## TiSe2, sheet
RPBE results
average DOS within approximately ±0.4 eV of the Fermi level: 0.268 states/eV per atom

## WMoGeSi3 [P4mm, No. 99], Nb_Mo center, substitution level 1/4
MS2 results
average DOS within approximately ±0.4 eV of the Fermi level: 0.189 states/eV per atom

## Pb3C2Ge [P3m1, No. 156], V_Ge⁰ center, 24-atom supercell
rSCAN results
average DOS within approximately ±0.4 eV of the Fermi level: 0.247 states/eV per atom

## ordered Zr0.5Ti0.5Si [Pmn21, No. 31]
PBE results
average DOS within approximately ±0.4 eV of the Fermi level: 0.359 states/eV per atom

## silver indium telluride AgInTe2 [R-3m, No. 166]
PBEsol results
average DOS within approximately ±0.4 eV of the Fermi level: 0.472 states/eV per atom

## zeta′-Au5Sn, V_Sn⁰ center, 24-atom supercell
LDA results
remark: doubtful
average DOS within approximately ±0.4 eV of the Fermi level: 0.357 states/eV per atom

## WC-type NbN, V_Nb⁰ center, 36-atom supercell
LDA results
remark: doubtful
average DOS within approximately ±0.4 eV of the Fermi level: 0.207 states/eV per atom

## titanium niobium carbide Ti3NbC2 [Imm2, No. 44]
r2SCAN results
average DOS within approximately ±0.4 eV of the Fermi level: 0.577 states/eV per atom

## Hf6C5 [C2/m]
r2SCAN results
average DOS within approximately ±0.4 eV of the Fermi level: 0.211 states/eV per atom

## Rh-Al compound RhAl [R-3m, No. 166]
rVV10 results
remark: doubtful
average DOS within approximately ±0.4 eV of the Fermi level: 0.312 states/eV per atom

## Ru-Ni compound RuNi [R-3m, No. 166], V_Ni⁰ center, 32-atom supercell
PBEsol results
average DOS within approximately ±0.4 eV of the Fermi level: 1.394 states/eV per atom

## lanthanum palladium antimonide LaPd2Sb2 [P4/nmm, No. 129], Ge_Sb center (5-fold site), 12.5% Ge-doped
r2SCAN results
average DOS within approximately ±0.4 eV of the Fermi level: 0.412 states/eV per atom

## TaMoS2Te2 [P-6m2, No. 187], Sb_Ta center, substitution level 1/4
PBE results
average DOS within approximately ±0.4 eV of the Fermi level: 0.336 states/eV per atom

## Hf2GeSiTe2 [P-4m2, No. 115]
r2SCAN results
average DOS within approximately ±0.4 eV of the Fermi level: 0.133 states/eV per atom

## tantalum vanadium nitride TaVN2 [P-6, No. 174], Nb_Ta center (site 1 of 3), 16.7% Nb-doped
PBEsol results
average DOS within approximately ±0.4 eV of the Fermi level: 0.237 states/eV per atom

## niobium tungsten molybdenum sulfide NbW2MoS8 [Pmm2, No. 25], Br_S center (next to 2 Mo and 1 W), substitution level 1/32
PBE+D3(BJ) results
average DOS within approximately ±0.4 eV of the Fermi level: 0.190 states/eV per atom

## Heusler Ni2MnIn, Mn_Ni⁰ center, 32-atom supercell
r2SCAN results
average DOS within approximately ±0.4 eV of the Fermi level: 0.582 states/eV per atom
electron spin polarization in an energy window around EF: -38.71 %
net spin magnetization integrated over the cell: 41.93 μB
maximum local spin moment: 3.912 μB

## ordered Sn0.375Ge0.625 [Pmc21, No. 26], As_Ge center (site 4 of 5), 10% As-doped
PBE results
average DOS within approximately ±0.4 eV of the Fermi level: 0.186 states/eV per atom

## ZrCuSiAs [P4/nmm]
LDA results
average DOS within approximately ±0.4 eV of the Fermi level: 0.216 states/eV per atom

## Au-Cu compound AuCu3 [P-6m2, No. 187], V_Au⁰ center, 36-atom supercell
PBEsol results
average DOS within approximately ±0.4 eV of the Fermi level: 0.314 states/eV per atom

## Ti2HfCN2 [I4/mmm, No. 139], Se_C center, substitution level 1/5
PBEsol results
average DOS within approximately ±0.4 eV of the Fermi level: 0.375 states/eV per atom

## Sn4GeSi3 [R3m], In substituting for Sn (site 1 of 4), under +1% of biaxial strain in the (0001) plane, 6.25% In
r2SCAN results
average DOS within approximately ±0.4 eV of the Fermi level: 0.155 states/eV per atom

## niobium tungsten rhenium sulfide NbW2ReS8 [Pmm2, No. 25]
r2SCAN results
average DOS within approximately ±0.4 eV of the Fermi level: 0.334 states/eV per atom

## Hf4CN3 [R-3m, No. 166], B_N center (site 1 of 2), 8.33% B-doped
PBE results
remark: doubtful: the k-mesh, or the interpolation on it, may be too coarse
average DOS within approximately ±0.4 eV of the Fermi level: 0.254 states/eV per atom

## hafnium zirconium nitride Hf6ZrN7 [C2/m, No. 12], C_N center (site 2 of 4), 14.3% C-doped
r2SCAN results
average DOS within approximately ±0.4 eV of the Fermi level: 0.265 states/eV per atom

## Ru-Cu-Al compound RuCuAl4 [P4/mmm, No. 123], V_Ru⁰ center, 24-atom supercell
LDA results
average DOS within approximately ±0.4 eV of the Fermi level: 0.425 states/eV per atom

## ordered Si0.5Ge0.2Sn0.3 [R3m, No. 160], P_Si center (site 3 of 5), 20% P-doped
SCAN results
remark: doubtful
average DOS within approximately ±0.4 eV of the Fermi level: 0.145 states/eV per atom

## ordered TaAs0.5P0.5 [Imm2, No. 44]
r2SCAN results
average DOS within approximately ±0.4 eV of the Fermi level: 0.172 states/eV per atom

## orthorhombic RuB2, P_B center, substitution level 1/16
PBE results
average DOS within approximately ±0.4 eV of the Fermi level: 0.289 states/eV per atom

## barium zirconium niobium oxide Ba2ZrNbO6 [P4/mmm, No. 123], Li_i⁰ center, 30-atom supercell
r2SCAN results
average DOS within approximately ±0.4 eV of the Fermi level: 0.226 states/eV per atom

## Pt10TlInAsP [Pmm2, No. 25]
LAK results
average DOS within approximately ±0.4 eV of the Fermi level: 0.205 states/eV per atom

## ordered Sn0.125Ge0.875 [Amm2, No. 38], As_Ge center (site 2 of 5), 14.3% As-doped
PBEsol results
average DOS within approximately ±0.4 eV of the Fermi level: 0.261 states/eV per atom